Calculated properties

When an O atom (neighbours Zn at 1.98 Å (which has 4 O), Zn at 2.03 Å (5 O), Zn at 2.05 Å (4 O), In at 2.18 Å (5 O)) in amorphous In-Ga-Zn oxide (In:Ga:Zn = 1:3:6) (defect-free, quenched sample 8, 1 eV broadening, energy scale calibrated to ZnO's measured peak) is calculated with r²SCAN with a full core hole (remark: such values missed their lab check; a learned potential made the glass), the O K-edge XANES onset energy at σ = 0.25 Mb is 531.80 eV, the intensity-weighted mean energy of the O K-edge absorption (528–548 eV) is 538.43 eV, the oxygen K-edge absorption peak energy (1st of 2 peaks) is 534.0 eV and the position of the 2nd of 2 oxygen K-edge absorption peaks is 539.2 eV.

When the F<sub>C</sub>–Ga<sub>Si</sub> pair in 4H-SiC (4H polytype, charge +1, spin 1/2, on the hexagonal site of Si and the quasi-cubic site of C, about C1 symmetry, nucleus: Ga with 3 C at 1.94 to 1.95 Å, part of the defect, 3.44 Å from the atom with the most spin) is calculated with r²SCAN on HSE06 geometries (remark: this charge is never the stable one; the isotropic part lacks core polarization; in a test radical the isotropic part was over 25% off the all-electron value), the gallium-69 contact hyperfine constant is 59.4 MHz and the ⁶⁹Ga anisotropic hyperfine parameter b (A∥ = a + 2b) is 18.4 MHz.

We ran r²SCAN on r²SCAN+rVV10 geometries on a C atom (bonded to 3 H and N; C-N 1.45 Å) of intact adsorbed AlH3(NMe3) on Ir(111)-(2×2)-O (θ = 1/4, fcc sites) (surface concentration Γ = 0.98 nm⁻²) (remark: at best metastable, as a reacted form is lower) and found that its net Bader charge of the carbon atom in the ground state is 0.32 e, its C Bader charge (core-hole state, incl. hole charge) is -0.79 e and its extra electrons in the adsorbate's Bader volumes with the core hole relative to the ground state (overestimate of charge transfer) is 0.36.

We ran PBE0-D3(BJ)//ωB97X-D3(BJ) on the gas-phase ligand-exchange reaction SiBr<sub>2</sub>(CH<sub>3</sub>)<sub>2</sub> + Al(CH<sub>3</sub>)<sub>3</sub> → SiBr(CH<sub>3</sub>)<sub>3</sub> + Al(CH<sub>3</sub>)<sub>2</sub>Br (remark: not checked against measurements) and found that its reaction enthalpy ΔH<sub>r</sub> (298 K) is -79.8 kJ mol⁻¹.

When the reaction Ni(EtCp)2* → Ni(cyclo[C(CHCH3)CHCHCHCH])(EtCp)* + H* on Ni/Si-terminated NiSi(111) precovered with 2.6 H per nm² (1.54 nm² cell) is calculated with rev-vdW-DF2, the C-H separation at the saddle point for the dissociating bond is 1.67 Å, the imaginary frequency of the transition state (magnitude, rigid slab) is 586 cm^-1, the net Bader charge of the adsorbate at the transition state is -0.77 e and the ZPE(TS) − ZPE(reactant state) is -0.17 eV.

We ran r²SCAN ΔSCF on the Li<sub>Al</sub>–Si<sub>Al</sub> pair in wurtzite AlN [P6<sub>3</sub>mc, No. 186] (charge -1, atom: Si with 4 N at 1.70 to 1.80 Å, part of the defect) (remark: such values missed their lab check; the frozen core may make Si's shifts 10 to 20% too large) and found that its Si 2p core-level binding energy shift relative to substitutional Si on the Al site in charge state +1 is -1.22 eV, its initial-state contribution to the Si 2p core-level shift relative to substitutional Si on the Al site in charge state +1 is -1.23 eV and its core-hole screening contribution to the Si 2p binding-energy shift with respect to substitutional Si_Al with charge +1 is 0.01 eV.

When a SnSSe (S-Sn-Se from the bottom) on PtSe<sub>2</sub> bilayer as its top layer slides from the AbC AbC into the AbC BcA stacking (stacking listed bottom to top, anions in uppercase, layers strained to a common in-plane lattice constant) is calculated with rev-vdW-DF2 (remark: not checked against measurements; sensitive to the choice of valence shells), the layer–layer binding energy E<sub>b</sub> in the AbC AbC stacking is 20.39 meV/Å^2, the E<sub>b</sub> for sliding from AbC AbC stacking is 34.78 meV per unit cell, the area-normalized sliding barrier from AbC AbC stacking is 2.880 meV/Å^2, the ΔE<sub>slide</sub> out of AbC BcA stacking is 20.84 meV per unit cell and the peak shear stress τ<sub>max</sub>, sliding from the AbC AbC stacking is 674 MPa.

When the reaction cyclo[CH2CH2CH2CH2CH2]* → cyclo[CH2CH2CH2CH2CH]* + H* on Mo/Si-terminated tetragonal MoSi2(110) is calculated with harmonic transition-state theory on rev-vdW-DF2 (remark: this method missed its lab check on barriers), the log10(k<sub>f</sub>/s⁻¹) at 200 °C is 3.1, the log10(k<sub>f</sub>/s⁻¹) at 300 °C is 4.7, the log10(k<sub>f</sub>/s⁻¹) at 400 °C is 5.8, the log10(k<sub>rev</sub>/s⁻¹) at 300 °C, per site at unit coverages is 7.1 and the reactive sticking coefficient at 300 °C (log10) is -6.1.

When an O atom (bonded to H and C, and to Pt of the surface) of intact adsorbed MeOH on clean Pt(111) surface (surface concentration Γ = 0.94 nm⁻²) is calculated with r²SCAN ΔSCF on r²SCAN+rVV10 geometries, the binding energy of the O 1s photoemission line (zero at the Fermi level, calibrated using one measured line) is 532.52 eV.

We ran RPBE on r²SCAN geometries on vacancy-mediated migration of tin in Os [P6<sub>3</sub>/mmc, No. 194] (on the Os sublattice, in a pair with one Os vacancy) (remark: not checked against measurements) and found that its barrier to migration parallel to the (001) plane is 3.19 eV, its upper-bound activation energy for migration in three dimensions is 3.35 eV, its highest saddle-point energy for solute jumps, relative to the most stable solute–vacancy pair is 1.00 eV and its E<sub>b</sub>(solute–vacancy), with E<sub>b</sub> > 0 for attraction is 0.84 eV.

When the reaction HI* → H* + I* on Ru(0001) precovered with 1.3 dmpd per nm² (1.59 nm² cell, dmpd: 2,4-dimethylpentadienyl) is calculated with RPBE//rev-vdW-DF2 (remark: the clean surface's value is doubtful; the saddle is mainly another motion than the bond's breaking; the clean surface's cell may differ in width), the transition-state energy relative to that on the clean surface, both referenced to the gas phase is 0.28 eV.

When adsorbed SiCl<sub>4</sub> on a CoSi(100) surface terminated by cobalt and silicon and already carrying 2.6 acetylacetonate ligands per square nanometer (1.56 nm² cell, acac: acetylacetonate) is calculated with optB88-vdW//rev-vdW-DF2 (remark: the same calculation in rev-vdW-DF2 missed its lab check on clean surfaces; the clean surface's cell may differ in width; it binds differently on the clean surface), the adsorption energy relative to that on the clean surface (positive = destabilized) is 0.11 eV.

We ran B2GP-PLYP-D3(BJ)//ωB97X-D3(BJ) on the gas-phase dissociation Hf(SiCl3)(NMe2)3 → Hf(SiCl3)(NMe2)2 + NMe2 (remark: not checked against measurements) and found that its bond dissociation energy (BDE) at 0 K is 4.64 eV.

We ran DFT-PBEsol on a 4-atom Bi cluster on W(110), with half a layer of O in threefold hollows (2×1) (lowest form found, unreacted with the surface) (remark: the same calculation in r2SCAN+rVV10 missed its lab check; a larger cell may hold a lower, longer shape; the flat form isn't level) and found that its per-atom dissociation energy of the supported cluster into isolated adatoms is -0.26 eV, its detachment energy of one atom to an isolated adatom is -0.96 eV, its binding energy per atom relative to free atoms (positive = bound) is 3.09 eV and its energy required to break up into separate 2- and 2-atom clusters on the surface is -0.93 eV.

We ran HSE06 on r²SCAN+rVV10 geometries on an unsupported 7-cation-layer HfO<sub>2</sub> (112) slab cleaved from the tetragonal P42/nmc phase (pristine surface, indexed using lattice parameters 3.6, 3.6 and 5.2 Å) (remark: this method missed its lab check; the k-mesh can miss a band edge) and found that its IP (bulk VBM, average of both sides) is 7.92 eV.

When an O atom (bonded to 2 Ga at 1.83 to 1.88 Å) in a-In–Ga–Zn–O with cation ratio In:Ga:Zn = 1:4:1 (quenched structure 7, no defects) is calculated with LAK on r²SCAN geometries (remark: such values missed their lab check; a learned potential made the glass), the ¹⁷O quadrupolar coupling constant C_Q is 6.01 MHz.

When a 6-atom Pt cluster on β-Si3N4(10-10) with 4.5 NH2 and 4.5 NH per nm² (unreacted with the surface) is calculated with DFT-PBEsol (remark: the same calculation in r2SCAN+rVV10 missed its lab check; an atom lies within the surface; a lower flat form between the capping groups may have been missed; rests on an intact structure that is metastable against reacting with the surface; the flat form isn't level), the total energy difference, heaped or upright configuration minus flat-lying configuration is 0.22 eV.

When As on Ga's site next to Sn on Ga's site in zinc-blende GaAs [F-43m] (charge 0, spin 1/2, about Cs symmetry, nucleus: Sn with 4 As at 2.57 to 2.61 Å, part of the defect, 4.87 Å from the atom with the most spin) is calculated with DD-PBE0 on HSE06 geometries (remark: rough, as it's sensitive to the k-mesh; the isotropic part lacks core polarization), the a<sub>iso</sub>(¹¹⁹Sn) is 2.69 MHz and the ¹¹⁹Sn dipolar hyperfine coupling T (A∥ = a<sub>iso</sub> + 2T) is -2.89 MHz.

When a Fe atom (in C5H5FeO3; bonded to 3 C, and to 2 O of the surface) of the adsorbed product of the step O-Fe(C5H5)* + O3 → O-Fe(C5H5O3)* (earlier: FeCp2 binds at O-H and loses Cp as CpH) on α-cristobalite SiO<sub>2</sub>(101) surface with 4.9 single silanol groups per nm² (surface concentration Γ = 0.61 nm⁻²) is calculated with PBEsol ΔSCF on r²SCAN+rVV10 geometries (remark: not checked against measurements; the product may have lower forms; less sure, as electrons probably drifted into a level that the hole pulls down; about the mean of a spin-split line; less sure for a transition metal in a compound), the core-level Fe 2p3/2 binding-energy shift (relative to Fe bonded to 10 C in gaseous FeCp2) is 0.79 eV.

When Cu substituting for Co at the coincidence interface of B20 CoSi(001) with Ta-terminated WC-type TaN(0001) (substituting on the most open Co site, one solute atom per 1.54 nm², matched at 8:21 surface cells, rotated by 0°, TaN strained by -0.5% and -1.5%) is calculated with DFT-r2SCAN (remark: not checked against measurements; an idealized interface, with no sites tried inside the TaN; r2SCAN probably overstates its magnetism; the host has moments that may be an artifact; the interface was relaxed in a higher electronic state), the E<sub>seg</sub> vs. substitutional solute in bulk CoSi (E<sub>seg</sub> < 0: segregation favored) is -0.38 eV.

When an O atom (bonded to 2 In and 1 Ga; 3.09 Å from the defect) at an O vacancy (charge +2; the missing O was bonded to 3 Ga; nearest metals Ga at 2.2 Å, Ga at 2.5 Å, Ga at 2.6 Å, Ga at 2.8 Å and Ga at 3.1 Å) in amorphous In-Ga oxide (In:Ga = 2:1) is calculated with LAK on r²SCAN geometries (remark: such values missed their lab check; a learned potential made the glass; the structure isn't a minimum in HSE06), the ¹⁷O quadrupolar coupling constant C_Q is 5.09 MHz.

When the band of the antisymmetric Si-C stretch of CH3 bonded to Mo and Si (one mode per cell) at the reacting site after the step SiHMe3 → SiMe3* + H* on clean Mo(110) surface (1.1 nm² supercell) is calculated with r²SCAN+rVV10 (remark: such values missed their lab check in r2SCAN+rVV10; the product may have lower forms), the harmonic vibrational frequency is 646 cm^-1.

We ran B3LYP-D4/C-PCM with no outer waters on the [La(C<sub>4</sub>H<sub>5</sub>O<sub>6</sub>)(H<sub>2</sub>O)<sub>7</sub>]²⁺ complex in water (square antiprismatic, singlet, ligand bound by 1 carboxyl O, protonated at alcohol O ×2 and carboxyl O; ligand, in any protonation state: L-tartrate) and found that its lanthanum–carboxyl oxygen bond length is 2.550 Å, its shortest La–O(water) distance is 2.616 Å and its longest La–O(aqua) distance is 2.658 Å.

We ran LAK on r²SCAN geometries on an O atom (bonded to 1 In, 1 Ga and 2 Zn at 1.93 to 2.23 Å) in amorphous In-Ga-Zn oxide (In:Ga:Zn = 5:1:3) (defect-free, quenched sample 5) (remark: such values missed their lab check; a learned potential made the glass) and found that its ¹⁷O quadrupolar coupling constant C_Q is -2.91 MHz.

When an O atom (bonded to 3 Ga and 1 Zn; 3.48 Å from the defect) at interstitial H (charge -1; as a hydroxyl; nearest metals Ga at 2.5 Å, Ga at 2.6 Å, Zn at 2.6 Å, Zn at 2.9 Å and Zn at 3.4 Å) in amorphous Ga-Zn oxide (Ga:Zn = 1:1) is calculated with DFT-r2SCAN (remark: not checked against measurements; a learned potential made the glass; metals trap two of the electrons; includes a lasting rearrangement of the glass; without the cell's charged background, about 0.2 eV higher per unit of positive charge; with the core hole its sign may differ), the initial-state ΔBE(O 1s) vs. the O mean in the defect-free film is -0.07 eV and the O 1s binding energy shift in the initial-state approximation, relative to the same atom without the defect is 0.08 eV.

We ran DFT-r2SCAN on a (0001) slab of TiB<sub>2</sub> [P6/mmm, No. 191] (AlB<sub>2</sub> structure, slab thickness 16.1 Å, relaxed in a 1×1 cell, interlayer spacing 1.61 Å at the cut, Ti and B terminations on opposite surfaces) (remark: r2SCAN probably overstates the clean faces' magnetism) and found that its work function φ (on the side cut with Ti outermost) is 3.66 eV and its work function φ (on the side cut with B outermost) is 6.26 eV.

We ran RPBE//rev-vdW-DF2 on the reaction Rh(acac)(cod)* + O* → Rh(cod)* + CH3C(O)2CHC(CH3)O* on Rh(211) precovered with 7.9 O per nm² (1.78 nm² cell, acac: acetylacetonate, cod: 1,5-cyclooctadiene) (remark: the surface itself rearranges; the layer rearranges into a higher form than its reference, and a lower one may exist; only an estimate, as no saddle converged) and found that its activation energy relative to the separately adsorbed reactants is 2.92 eV.

We ran DFT (LDA) on a parallel-stacked heterobilayer of MgCl<sub>2</sub> on GaS sliding from the AbbA BcA to the AbbA CaB configuration (stacking listed bottom to top, anions in uppercase, layers strained to a common in-plane lattice constant) (remark: not checked against measurements; the LDA lacks long-range dispersion) and found that its interlayer binding energy (in AbbA BcA stacking) is 7.19 meV/Å².

We ran DFT-r2SCAN on an H atom (neighbours In at 1.80 Å (which has 4 O), Zn at 1.97 Å (4 O); nearest O at 2.50 and 2.63 Å) at an O vacancy holding two H (charge 0; as two H on metals; the missing O was bonded to 1 In, 1 Ga and 2 Zn; nearest metals In at 2.1 Å, Zn at 2.1 Å, Zn at 2.1 Å, Ga at 2.5 Å and Zn at 3.4 Å) in a-In–Ga–Zn–O with cation ratio In:Ga:Zn = 1:1:2 (remark: such values missed their lab check, which had only other elements; a learned potential made the glass) and found that its ²H quadrupole coupling constant C_Q is 0.057 MHz and its EFG asymmetry parameter η is 0.07.

When an O atom (bonded to 1 Ga and 3 Zn; 3.76 Å from the defect) at interstitial H (charge -1; as a hydroxyl; nearest metals Zn at 2.2 Å, Zn at 2.4 Å, Zn at 2.4 Å, Zn at 2.5 Å and Zn at 2.6 Å) in amorphous ternary oxide containing gallium and zinc in a mole ratio of 1 to 2 is calculated with LAK on r²SCAN geometries (remark: such values missed their lab check; a learned potential made the glass; metals trap two of the electrons, and in HSE06 such forms are almost never as stable as charge +1; includes a lasting rearrangement of the glass), the ¹⁷O quadrupolar coupling constant C_Q is 2.48 MHz.

We ran r²SCAN+rVV10 on a C atom (bonded to 2 H and 2 C; one of 4 alike) of intact adsorbed HexSH on hydroxylated (-111) face of monoclinic-phase ZrO<sub>2</sub> bearing 4.5 bridging OH groups per square nanometer (surface concentration Γ = 0.75 nm⁻²) (remark: at best metastable, as a reacted form is lower) and found that its C–H bond length is 1.10 Å, its length of the shortest carbon–carbon bond is 1.52 Å, its upper end of the C–C bond-length range is 1.53 Å and its height above the topmost non-hydrogen atom of the adsorbate-free surface is 2.9 Å.

When a shorted capacitor of polar (Pca21) HfO2 (111) between Ru(0001) electrodes (6 cation planes thick, hcp Ru strained to fit the film, abrupt single-domain model, polarization counted from cubic fluorite, with 1/2 H added for each outermost cation at its top interface, polarized away from the top interface, planes counted from the interface that the polarization points away from) is calculated with r²SCAN+rVV10 (remark: not checked against measurements), the DOS at the Fermi level in cation layer 1 is 0.020 per eV per cation, the DOS at the Fermi level in cation layer 2 is 0.0011 per eV per cation, the DOS at the Fermi level in cation layer 3 is 7.9e-05 per eV per cation, the DOS at the Fermi level in cation layer 4 is 0.00029 per eV per cation, the DOS at the Fermi level in cation layer 5 is 0.0055 per eV per cation and the DOS at the Fermi level in cation layer 6 is 0.12 per eV per cation.